According to r²SCAN+rVV10, a cadmium-on-indium substitution (Cd_In) in zincblende InSb has a Bader charge of the Cd atom in charge state -1 of 0.32 e.